Computed values

ordered TaAs1.25P0.75 (#1) was studied in SCAN (remark: doubtful: it includes the strain energy of another functional's geometry), where its ΔH_mix relative to TaP2 (C2/m) and TaAs2 (C2/m) equals 13.07 meV atom⁻¹.